Simulation summary

Formula, Method, Remark, Activation barrier from the adsorbed reactant [eV]
the reaction CC(CF3)O* → CF3CO* + C* on Ru(0001), r2SCAN+rVV10//rev-vdW-DF2, the same calculation in rev-vdW-DF2 missed its lab check, 0.55